[DFT (r2SCAN)] orthorhombic TlWSbO6 in Ima2: number of 6s electrons per thallium atom in filled states = 1.9, occupied Tl 6s band centre relative to the VBM = -2.22 eV, number of 6p electrons per thallium atom in filled states = 0.4, occupied Tl 6p band centre relative to the VBM = -2.14 eV, number of 5d electrons per tungsten atom in filled states = 3.1, occupied W 5d band centre relative to the VBM = -4.18 eV
[r2SCAN+rVV10] rhombohedral CaThP2 in R-3m: density-of-states mass of conduction electrons = 0.82 m_0, N_C (300 K) = 1.9e+19 cm^-3, energy separation between the two lowest conduction bands = 1.97 eV, hole effective mass m_h* = 0.69 m_0, density of states effective mass of holes = 1.0 m_0, VB effective density of states at 300 K = 2.7e+19 cm^-3